According to r²SCAN, SrMgZn2Ge2 (P-3m1) has a DOS(EF) of 0.12 per eV per atom.
At the r²SCAN level, CuIrRhTi (F-43m, cubic) shows a Cu 3d orbital occupancy per atom of 9.7 and a centre of gravity of the occupied Cu 3d states with respect to the Fermi energy of -2.29 eV.
At the r²SCAN level, Ga₃Au₄La (P4/mmm, tetragonal) shows a DOS at EF with SOC of 0.44 per eV per atom.
At the HSE level, C₁₂H₁₆Br₂O₂ (P-1, triclinic) shows a theoretical direct band gap of 4.47 eV and a theoretical band gap including spin-orbit coupling of 4.44 eV.
At the r²SCAN level, V2NiB2 (P4/mbm) shows a C_abs/V of a small sphere in water (400–700 nm) of 11 μm²/μm³ and a C_abs/V of a small sphere in water (700–1350 nm) of 4.4 μm²/μm³.
At the r²SCAN level, Sc7Pd2Se2 (Imm2) (remark: metallic, and in good metals electrons carry most of the heat) shows a K/μ of 2.19, a vl of 5.23 km/s, a transverse wave speed cT of 2.79 km/s, an average sound velocity of 3.11 km/s, a TD of 338 K and a κL,min of 0.80 W/m-K.
At the r2SCAN + spin-orbit coupling level, C₂₈H₃₆N₂ (P-1, triclinic) shows a r2SCAN band gap with spin-orbit coupling of 4.46 eV.
According to r2SCAN+rVV10, CaKBr₂Cl (Cmcm, orthorhombic) has a heat of formation of -2.36 eV per atom.
At the r²SCAN level, SnCrZnSe₄ (Imma, orthorhombic) shows an elastic constant C11 of 99.6 GPa, an elastic constant C12 of 33.0 GPa, an elastic constant C13 of 51.1 GPa, an elastic constant C22 of 107 GPa, an elastic constant C23 of 57.6 GPa and an elastic constant C33 of 92.9 GPa.
According to r2SCAN+rVV10, MoTa₄S₁₀ (Cm, monoclinic) (remark: metallic, and in good metals electrons carry most of the heat) has a K/μ of 1.57, a vl of 3.94 km/s, a transverse wave speed cT of 2.31 km/s, an average sound velocity of 2.56 km/s, a TD of 284 K and a κL,min of 0.66 W/m-K.
At the r2SCAN+U level, ULuF₆ (Fm-3m, cubic) shows a depth of the opposite-spin VBM below the overall VBM of 4.88 eV and a CBM offset between the two spin channels of 0.13 eV.
At the r²SCAN level, PdTi₂C (R3m, rhombohedral) shows a Fermi-level DOS projected onto Ti 3d orbitals (per eV per Ti atom) of 1.19, a Fermi-level DOS projected onto Pd 4d orbitals (per eV per Pd atom) of 0.28 and a Fermi-level DOS projected onto C 2p orbitals (per eV per C atom) of 0.093.
According to r²SCAN, Au₁₂Ag₆Pt (R-3, rhombohedral) has a resistivity × MFP, worst axis of 12.3 ×10⁻¹⁶ Ω m².
According to r2SCAN+rVV10, Sr₄GeTeI₂ (P2/m, monoclinic) has a distance between the nearest strontium and germanium atoms of 3.02 Å, a distance between the nearest strontium and tellurium atoms of 3.28 Å and a distance between the nearest strontium and iodine atoms of 3.46 Å.
According to r²SCAN, AuAg₅Te₃ (C2/c, monoclinic) has a distance between the nearest silver and tellurium atoms of 2.85 Å and a distance between the nearest gold and tellurium atoms of 2.88 Å.
According to r2SCAN+rVV10, LiSrSeBr (R-3m) has a distance between the nearest lithium and selenium atoms of 2.56 Å and a distance between the nearest strontium and bromine atoms of 3.02 Å.
According to r²SCAN, La₂Si₄CN₆ (Pnma, orthorhombic) has an average electron effective mass of 1.40 m_e.
At the r²SCAN level, Sn₂Pd₂Ce (P2₁/m, monoclinic) shows a Sn 5s orbital occupancy per atom of 1.4, a centre of gravity of the occupied Sn 5s states with respect to the Fermi energy of -7.72 eV, a Sn 5p orbital occupancy per atom of 2.7 and a centre of gravity of the occupied Sn 5p states with respect to the Fermi energy of -2.91 eV.
At the r²SCAN level, CoEr₂Ge₂ (C2/m, monoclinic) shows a volume of 19.1 Å³ per atom.
According to r²SCAN, In₃O₃N (R-3m, rhombohedral) has a K/μ of 2.68, a vl of 5.85 km/s, a transverse wave speed cT of 2.92 km/s, an average sound velocity of 3.28 km/s, a TD of 408 K and a κL,min of 1.1 W/m-K.
According to r2SCAN+rVV10, InMg₂AgSe₄ (I-42m, tetragonal) has a conduction-band effective mass parallel to the ab plane of 0.17 m_e and a c-axis electron effective mass of 0.19 m_e.
According to r²SCAN, ZrScAsP (P4/mmm, tetragonal) has an average Sc Bader charge of 1.64 e, an average Zr Bader charge of 1.79 e, an average As Bader charge of -1.68 e and an average P Bader charge of -1.75 e.
At the r2SCAN + spin-orbit coupling level, ZrSrN₂ (I-42d, tetragonal) shows a valence-band spin splitting Δv of 31 meV and a spin splitting ΔCB of 0.00 meV.
At the r²SCAN level, Ti₃Hf₂Ge₄ (P2₁/c, monoclinic) shows a distance between the nearest titanium and germanium atoms of 2.53 Å and a distance between the nearest hafnium and germanium atoms of 2.73 Å.
At the r²SCAN level, Ru₃MnSc₄ (I4/mmm, tetragonal) shows a maximum integrated spin magnetization within an atomic sphere of 3.90 Bohr magnetons.
According to r2SCAN+rVV10, RhInI₆ (C2, monoclinic) has an effective mass of holes in the [101] direction of 0.93 m_e, a hole mass along the b-axis of 3.6 m_e and an effective mass of holes in the [10−1] direction of 8.3 m_e.
At the r2SCAN+rVV10 level, AgLaBaTe₃ (P2₁/m, monoclinic) shows a ΔE(VB1–VB2) of 0.11 eV.
According to r2SCAN+U, Mg14CoCrO16 (P4/mmm) has an unsigned quadrupole coupling constant (QCC) of Cr of 15.1 MHz and a highest NQR transition frequency for Cr of 7.54 MHz.
At the r²SCAN level, Al₅IrY (P4/mmm, tetragonal) shows an elastic constant C11 of 228 GPa, an elastic constant C12 of 36.5 GPa, an elastic constant C13 of 54.9 GPa, an elastic constant C33 of 213 GPa, an elastic constant C44 of 77.6 GPa and an elastic constant C66 of 55.8 GPa.
According to r²SCAN, Mn₃Se₄ (P-1, triclinic) has a resistivity × MFP, worst axis of 320 ×10⁻¹⁶ Ω m².
At the r²SCAN level, Ga₄Pd₇La₃ (C2/m, monoclinic) shows a La 5d orbital occupancy per atom of 2.1, a centre of gravity of the occupied La 5d states with respect to the Fermi energy of -2.81 eV, a La 4f orbital occupancy per atom of 0.2, a centre of gravity of the occupied La 4f states with respect to the Fermi energy of -2.17 eV, a Pd 4d orbital occupancy per atom of 9.2 and a centre of gravity of the occupied Pd 4d states with respect to the Fermi energy of -3.24 eV.
According to r²SCAN, HgMg₃S₄ (Pmn2₁, orthorhombic) has a ΔE(VB1–VB2) of 0.00 eV.